Simulation summary

With LDA on r²SCAN+rVV10 geometries, we obtain for an unsupported 6-cation-layer (100) slab cleaved from ferroelectric o-Hf0.5Zr0.5O2 (Pca21) (P along the c axis, layer-ordered Hf/Zr with one cation species per plane, (1×2) in-plane cell, bare surfaces, 2 Sc on Hf sites and 1 O vacancy per 51 Å², dopants at the film centre) (remark: not checked against measurements; the doped film is only metastable; includes a rearrangement of a face; its sign can depend on which middle layer the dopants took) a doping-induced change in the vacuum-level step (face with the higher undoped vacuum level minus face with the lower) of -0.21 eV. With r²SCAN, we obtain for an In atom (bonded to 6 O; to 5 O without the defect; 3.06 Å from the defect) at interstitial H (charge -1; as a hydroxyl; nearest metals Zn at 2.5 Å, In at 2.7 Å, Zn at 2.7 Å, Zn at 2.8 Å and In at 3.1 Å) in amorphous In-Ga-Zn-O (In:Ga:Zn = 2:1:3) (remark: such values missed their lab check, which had only other elements; a learned potential made the glass; metals trap two of the electrons, and in HSE06 such forms are almost never as stable as charge +1; includes a lasting rearrangement of the glass) a ¹¹⁵In quadrupole coupling C_Q (eQV_zz/h) of 292 MHz and an asymmetry η_Q of the quadrupole coupling tensor of 0.36. With HSE06, we obtain for interstitial-type O defect near the boundary of non-crystalline Al2O3 on non-crystalline InGa3Zn2O8 (1.9 Å into the amorphous InGa3Zn2O8 from interface 1, bonded to 2 Ga + 1 Zn at charge +1, bonded to 1 Ga + 1 In + 1 Zn at charge -2, Fermi level at the VBM of amorphous InGa3Zn2O8, against O2 molecules) (remark: one site in one model; its depth differs with its charge; not checked against measurements) a defect formation energy in charge state -1 of 3.52 eV. With r²SCAN with semicore states, we obtain for an O atom (bonded to 3 Ga at 1.84 to 1.91 Å) (the 2nd highest in coupling of 3 such) in amorphous In-Ga-Zn-O (In:Ga:Zn = 1:4:1) (defect-free, melt-quenched sample 4) (remark: such values missed their lab check; a learned potential made the glass) a ¹⁷O C_Q of 6.08 MHz. With PBEsol on HSE06 geometries, we obtain for a Pt substitutional on Si in 4H-SiC (4H polytype, charge -2, spin 1, on the hexagonal site of Si, about C3v symmetry, nucleus: Si with 4 C at 1.80 to 1.90 Å, 3.1 Å from the atom with the most spin, mean of 3 alike) (remark: the ground state is unsure; a mean over unlike nuclei or directions) a local spin population from Voronoi analysis of 0.014 electrons. Calculations on Cu_Ga at the P-core Lomer edge dislocation in cubic GaP in F-43m (Burgers vector 1/2⟨110⟩, line along ⟨110⟩, glide plane (001), core structure: 5/7 ring, one defect per 15.4 Å of line) with r²SCAN (remark: the crystal between the cell's cores is strongly sheared) yield a distance between Cu and its closest neighboring atom at the core, charge -2 of 2.31 Å, a Löwdin charge on Cu at the dislocation core in charge state -2 of 0.74 e, a distance r from the core center, most stable site, charge state -2 of 3.5 Å and a percentage excess in Voronoi volume, in the pristine core, at its preferred site in charge state -2 of 18.0 %. Calculations on an O atom (bonded to 2 In and 1 Ga at 1.80 to 2.25 Å) in amorphous oxide of In and Ga in the atomic ratio 1:2 (defect-free, melt-quenched sample 6) with LAK on r²SCAN geometries (remark: such values missed their lab check; a learned potential made the glass) yield a ¹⁷O C_Q of 4.22 MHz. With r²SCAN+rVV10, we obtain for (0001)-oriented wurtzite Al0.67Sc0.33N between short-circuited titanium-terminated TiN(111) electrodes (8 cation planes thick, ordered alloy with zigzag chains of the rarer cation, rock-salt TiN strained to fit the film, single domain, with Y in place of all the outermost cations at its top interface, polarized toward the top interface, at the interface that the polarization points toward) (remark: not checked against measurements; the electrode is strained by up to 5.6%; an interface reacted) an areal density of contacts between nitrogen in the film and titanium in the electrode of 21.7 per nm², a closest N(film)···Ti(electrode) contact of 2.06 Å, a mean separation of film N and electrode Ti atoms in contact across the interface of 2.09 Å, an areal density of contacts between yttrium in the film and titanium in the electrode of 43.4 per nm², a closest Y(film)···Ti(electrode) contact of 2.93 Å and a mean separation of film Y and electrode Ti atoms in contact across the interface of 3.51 Å. With r²SCAN+rVV10, we obtain for an MFM capacitor of tetragonal (P4mm) PbTiO3 (001) with its Ni-terminated NiAl(001) top and bottom electrodes shorted (16 cation planes thick, ending in TiO2 below and PbO above, CsCl-type NiAl strained to fit the film, abrupt single-domain model, polarized away from the top interface, at the interface that the polarization points away from) (remark: not checked against measurements) an areal density of contacts between oxygen in the film and nickel in the electrode of 6.6 per nm², a closest O(film)···Ni(electrode) contact of 1.88 Å, a mean separation of film O and electrode Ni atoms in contact across the interface of 1.88 Å, an areal density of contacts between lead in the film and nickel in the electrode of 6.6 per nm², a closest Pb(film)···Ni(electrode) contact of 2.51 Å and a mean separation of film Pb and electrode Ni atoms in contact across the interface of 2.51 Å. With r²SCAN+rVV10, we obtain for CF4 adsorbed on the clean β-Si3N4(0001) surface (molecular adsorption, coverage 0.67 nm⁻²) (remark: the surface is metastable, as it has a lower form; at best metastable, as a reacted form is lower in r2SCAN+rVV10) a surface distortion energy of 0.06 eV, an adsorbate strain energy (distortion/interaction analysis) of 0.21 eV, an interaction energy between the deformed adsorbate and the deformed surface of -0.69 eV, a dispersion component of the adsorption energy from the nonlocal correlation functional of -0.21 eV, an adsorption ΔZPE of 0.02 eV and a highest normal-mode wavenumber of the adsorbate in the harmonic approximation of 1346 1/cm. Calculations on an ordered monolayer of the amine C4H11N (R-NH2 → RNH2*, R = butyl) on bare Ti(0001) substrate with BEEF-vdW on rev-vdW-DF2 geometries (remark: not checked against measurements; r2SCAN+rVV10's magnetism here may be an artefact; a small difference, which magnifies errors; at one density or more, without spin, though the layer may be magnetic) yield a reaction energy per additional molecule as coverage goes from 3.85 to 4.49 nm⁻² (negative if favourable) of -1.4 eV and a reaction energy per additional molecule as coverage goes from 4.49 to 5.39 nm⁻² (negative if favourable) of -0.1 eV. With optB88-vdW//rev-vdW-DF2, we obtain for the decomposition of surface-bound BH3 to surface-bound BH2 and H on Mo(110) with 2.7 coadsorbed N(CH3)2 per nm² (supercell area of 1.12 nm²) (remark: the same calculation in rev-vdW-DF2 missed its lab check on clean surfaces' barriers; any barrier to entering the layer is left out) an E_TS − E(gas-phase reactant) of -2.55 eV. Calculations on K diffusion via vacancies in cubic OsAl in Pm-3m (Al-site substitutional–vacancy pair, vacancy also on the Al site) with optB86b-vdW on r²SCAN geometries (remark: not checked against measurements; activation energies built on it missed their lab check) yield a barrier to long-range 3D migration of 3.95 eV and a highest transition-state energy among the impurity hops, referenced to the ground-state impurity–vacancy complex of 3.95 eV. With PBE0-D3(BJ)/SMD//B3LYP-D4, we obtain for the aqueous Si-Si bond oxidation reaction Si(SiH3)(OH)2-SiH3 + H2O2 (cluster model of silicon) (1 M etchant, +4 explicit H2O, multi-step oxidation) (remark: this method missed its lab check) a Gibbs free energy of the reactant complex relative to the separated reactants at 25 °C of 10.2 kJ/mol, a Gibbs free energy of the intermediate (adduct) relative to the separated reactants at 25 °C of 70.5 kJ/mol, a second transition-state free energy at 25 °C for silicon–oxygen bond formation with hydrogen transfer and cleavage of the Si–Si and O–O bonds, referenced to infinitely separated reactants of 75.5 kJ/mol and a G(product complex) − G(separated reactants) at 25 °C of -514.8 kJ/mol. With harmonic transition-state theory on r²SCAN+rVV10//rev-vdW-DF2, we obtain for the reaction Co(tmeda)Cl2* → Co(CH3N(CH2)CH2CH2N(CH3)CH3)Cl2* + H* on Si-terminated CoSi2(111) precovered with 6.1 I per nm² (1.49 nm² cell, tmeda: tetramethylethylenediamine) (remark: the same calculation in rev-vdW-DF2 missed its lab check on clean surfaces' barriers; the layer rearranges into a higher form than its reference, and a lower one may exist; the search may have missed a lower arrangement of the layer; the barrier may be too low, as DFT didn't follow the whole path; may be too fast, as any rise to the separated fragments isn't counted) a log10(reaction probability per collision from the gas) at 300 °C, site blocking by the layer ignored of -10.2. With LAK on r²SCAN geometries, we obtain for an O atom (bonded to 2 In and 1 Ga; to 3 In without the defect; 3.13 Å from the defect) at an O vacancy holding two H (charge 0; as two H on metals; the missing O was bonded to 2 In and 1 Ga; nearest metals Ga at 1.9 Å, In at 2.0 Å, In at 2.1 Å, In at 3.4 Å and In at 3.8 Å) in amorphous In-Ga oxide (In:Ga = 2:1) (remark: such values missed their lab check; a learned potential made the glass; the structure isn't a minimum in HSE06; includes a lasting rearrangement of the glass) a ¹⁷O C_Q of 3.79 MHz. With PBEsol on r²SCAN+rVV10 geometries, we obtain for a free-standing (110) film of 2 cation layers cut from tetragonal (P42/nmc) ZrO2 (indexed on a 3.6 × 3.6 × 5.2 Å cell, in-plane lattice relaxed, with areas as cut, bare) (remark: not checked against measurements; the film left that phase as it relaxed, and what it became depends on the search) a slab energy in excess of the bulk crystal divided by the total area of both surfaces of 0.672 J/m^2, a total energy relative to the bulk m-phase (P21/c) of 633.4 meV per cation and an absolute value of the vacuum-level discontinuity across the film of 0.00 eV. Calculations on the reaction B-O + CH3OH → B-OCH3 + H-O of one molecule with one B-O bond in borophosphosilicate glass with three B and two P to 14 Si (modelled as Si28B6P4O75) (at one 1.35 Å bond picked for a low product, with the attacked B bonded to 3 O, and the leaving O to 1 B and 1 Si at an angle of 155° to the bond) with rev-vdW-DF2 on r²SCAN+rVV10 geometries (remark: not checked against measurements; the glass is a bond-switching model) yield a ΔE(free molecule + empty glass → pre-reaction complex) of -0.58 eV. With r²SCAN, we obtain for Au on Si's site next to Ge on Si's site in diamond cubic Si in Fd-3m (net spin 3 μB at charge 0 and 2 μB at charge -1, in a metastable form at charge -1) (remark: the spin is unsure; the pair isn't bound at some charges; such values missed their lab check) an E_rel (q = 0, from the q = -1 geometry) of 0.13 eV, a Huang–Rhys S of the final charge state 0 after a vertical transition at the geometry of charge state -1 of 8.9, an energy of the effective phonon mode at charge 0, 1D configuration coordinate for the 0/-1 transition of 15 meV, an E_rel (q = -1, from the q = 0 geometry) of 0.07 eV, a Huang–Rhys S of the final charge state -1 after a vertical transition at the geometry of charge state 0 of 4.7 and an energy of the effective phonon mode at charge -1, 1D configuration coordinate for the 0/-1 transition of 14 meV. With HSE06, we obtain for a Hf atom (bonded to 6 O at 1.98 to 2.44 Å; 2.5 Å from the defect's centre; 1.3 Å into the amorphous HfO2 from the SiO2/HfO2 interface nearest the channel's upper face) at an O vacancy (charge 0; 0.1 Å into the amorphous HfO2 from the SiO2/HfO2 interface nearest the channel's upper face) in a stack of HfO2/SiO2/Si(001) (remark: one small model of the interface; includes a wider rearrangement of the stack; atoms move off their sites) an IAO partial charge on Hf in the ground state of 1.59 e. With PBEsol on HSE06 geometries, we obtain for a Ru substitutional on Ti in tetragonal SrTiO3 in I4/mcm (charge 0, spin 1, about C1 symmetry, nucleus: O with 1 Ru at 1.90 Å, 1 Ti at 2.07 Å and 3 Sr at 2.65 to 2.77 Å, 1.9 Å from the atom with the most spin) (remark: some of the distortion may be the host's own) an isotropic part of the ¹⁷O hyperfine tensor of -2.41 MHz, an axial component of the ¹⁷O hyperfine tensor, (A∥ − A_iso)/2 of 8.56 MHz, an electric quadrupole interaction constant eQV_zz/h of O-17 of -2.89 MHz and a local spin population from Voronoi analysis of 0.227 electrons. Calculations on interstitial He in cubic IrAl in Pm-3m (most favorable position, He 1-fold coordinated by Al) with r²SCAN (remark: the real crystal is probably full of vacancies, unlike this ideal one) yield a He vibrational energy ħω (lowest of three modes, frozen host lattice) of 60 meV, a second-lowest of the three local vibrational mode energies of He (host atoms fixed) of 60 meV and an energy of the highest of the three local vibrational modes of He in a frozen host lattice of 159 meV. With HSE06-D3(BJ)//r²SCAN+rVV10, we obtain for the reaction O-SnBr3* + H2O → O-SnBr2(OH)* + HBr (co-reactant's ligand exchange; following O-H* + SnBr4 → O-SnBr3* + HBr; the grafted Sn is bonded to one O of the surface) on OH-terminated α-cristobalite SiO2(101) with 4.9 OH nm⁻² as single silanols (cell area 1.63 nm²) a calculated pre-reaction bandgap of the thin slab with surface states included of 4.89 eV, a top of the slab's occupied states referenced to vacuum before the step of -8.59 eV, a slab ε_LUMO referenced to the vacuum level (before reaction) of -3.71 eV, a calculated thin-slab band gap including surface states at the transition state of 3.47 eV, a calculated E_LUMO − E_HOMO of the thin slab after the step (surface states counted, any volatile product removed) of 5.32 eV and an ε_HOMO of the product slab relative to the vacuum level after removal of any volatile product of -8.77 eV. Calculations on a free-standing [100] nanowire (d = 0.59 nm) of cubic AuAl2 in Fm-3m (9-atom Al6Au3 repeat unit) with PBEsol + non-self-consistent spin-orbit coupling on rescaled r²SCAN geometries (remark: partly reconstructed from the ideal cut; run without spin, though it may be magnetic) yield a N(E_F) of 0.941 states/(eV atom). With r²SCAN, we obtain for an unsupported (110) film with a thickness of 1.87 nm, made of cubic TaN in Fm-3m (12-layer slab) (remark: magnetic here, unlike the bulk, perhaps spuriously) a N(E_F) of 0.279 states/(eV atom). Calculations on wurtzite GaN with Zn on 37.5% of the cation sites and Mo on 12.5% of the cation sites (stress-free, one quasi-random Ga24Zn18Mo6N48 cell) with r²SCAN+rVV10 (remark: only r2SCAN+rVV10 found the lowest electronic state) yield a mass per unit volume of 5.988 g/cm^3. Calculations on the aqueous cleavage of the Sc-O bond of ScCl2(H2O)-OSc(OH)2(H2O) (a cluster model of Sc2O3) by water (3 further explicit waters, in pure water, hydrolysis) with PBE0-D3(BJ)/SMD//B3LYP-D4 (remark: this method missed its lab check; the change with temperature is unreliable; the metal has fewer neighbors than in many solids, so may react far more easily than its film; the metal may hold too few waters; ωB97M-V's barriers on metals are below measured ones; forms with a further bridge, which can be much lower, were left out) yield a log10(k_Eyring/s⁻¹) per bond at 80 °C in pure water of 5.2 and a log10(k_Eyring/s⁻¹) per bond at 160 °C in pure water of 6.4. With LAK on r²SCAN geometries, we obtain for an O atom (bonded to 2 Ga and 2 Zn; to 2 Ga and 1 Zn without the defect; 2.66 Å from the defect) at an O vacancy holding two H (charge 0; as two H on metals; the missing O was bonded to 2 Ga and 1 Zn; nearest metals Ga at 1.8 Å, Ga at 2.1 Å, Zn at 2.1 Å, Ga at 3.5 Å and Zn at 3.7 Å) in amorphous oxide of Ga and Zn in the atomic ratio 1:1 (remark: such values missed their lab check; a learned potential made the glass; the sign means little, as η is near 1) a ¹⁷O C_Q of 2.55 MHz. Calculations on the band of the S-H stretch of weakly hydrogen-bonded SH2 bonded to Zn (the higher in wavenumber of 2 such; one mode per cell) at the reacting site after the step S-H* + MoO2Cl2 → S-MoO2Cl* + HCl on zincblende ZnS(110) surface with one H2S adsorbed per surface Zn atom and 1/3 of the molecules dissociated to SH + H (1.2 nm² surface cell) with PBEsol (remark: not checked against measurements; the product may have lower forms) yield a surface-normal component of the infrared intensity per cell of 8.0 km/mol. With PBEsol ΔSCF on r²SCAN+rVV10 geometries, we obtain for a surface Ti atom (bonded to 7 Si, and to F of the adsorbate; 0.1 Å above the adsorbate-free surface's top heavy atom) beside reacted SF4 (split into S (on Si and Ti), 3 × F (on Ti) and F (on Si and Ti)) on bare C54-TiSi2(001) (coverage 0.64 per nm²) (remark: its lab check passed, but had no case like this; the thin slab distorts; the surface is metastable, as it has a lower form; other products may be lower) a Ti 2p3/2 relative binding energy (substrate line set to zero) of 1.09 eV. Calculations on V_O near the amorphous-Al2O3/SnO(001) interface (2.7 Å into the amorphous Al2O3 from interface 1, total charge 0, reaction: the O vacancy + H2 → 2 H on its cations) with r²SCAN+rVV10 (remark: one path at one site in one model; the products have a lower arrangement; only H's modes are counted; not checked against measurements) yield a change in forward barrier height due to zero-point energy, for hydrogen of 0.025 eV, a zero-point correction to the forward migration or reaction barrier for ²H of 0.018 eV, a zero-point contribution to the barrier of the back reaction with hydrogen of -0.044 eV, a ZPVE correction to the reverse reaction barrier with D of -0.031 eV, a zero-point energy of the products minus that of the reactants, with hydrogen of 0.068 eV and a ZPE correction to the reaction energy (D) of 0.048 eV. Calculations on a free-standing slab model of the anatase (I41/amd) TiO2 (101) surface containing 6 cation layers (2×1 cell, bare, doped with 1 N for O and 1 F for O per 39 Å² cell, dopants in the outermost cation layer) with r²SCAN+rVV10 (remark: this method missed its lab check) yield an energy of segregation from the center of the slab (negative if exothermic) of -0.404 eV per N.